{"compound": "Ca6SnGeO2", "space_group": "Fm-3m, cubic", "system": "neutral Sn interstitial (Sn_i), 30-site supercell, all Δμ = 0 relative to the elemental phases", "method": "PBEsol", "formation energy [eV]": 2.3}
{"compound": "NiGaS2Br2", "space_group": "Pmm2, orthorhombic", "system": "neutral S interstitial (S_i), 24-site supercell, all Δμ = 0 relative to the elemental phases", "method": "PET-OMat-S (machine-learned potential)", "remark": "doubtful: it includes the strain energy of another functional's geometry", "formation energy [eV]": 0.8}
{"compound": "Al3AsSb2", "space_group": "Cm, monoclinic", "system": "neutral As on the Sb site (As_Sb), 30-site supercell, all Δμ = 0 relative to the elemental phases", "method": "PBE", "remark": "doubtful: it includes the strain energy of another functional's geometry", "formation energy [eV]": -0.6}
{"compound": "Hf2Au", "space_group": "I4/mmm, tetragonal", "system": "neutral vacancy on the Hf sublattice (V_Hf), -0.75% biaxial (001) strain, 27-atom supercell, Hf-rich conditions", "method": "PBEsol", "formation energy [eV]": 3.4}